Calculated properties

compound, symmetry, system, method, surface energy γ [J/m^2]
VPd, "P4/mmm, #123", "(1 1 0) surface plane, t_film = 9.4 Å", DFT (PBEsol), 2.55